Simulation summary

| Formula | Space group | Method | Remark | Result | expt. |
|---|---|---|---|---|---|
| γ-nickel orthosilicate | - | r²SCAN+U+rVV10 | - | energy of formation -2.0 eV/atom | formation enthalpy -328 kcal/mol (spinel, 298 K) |
| LiTiWO4 | No. 91 | r²SCAN+U with independent particles and r²SCAN+U's gap, where absorption reaches 1 per μm | by direct transitions alone, 0.02 eV above the indirect gap | photon energy at which absorption reaches 1 per μm 1.77 eV | - |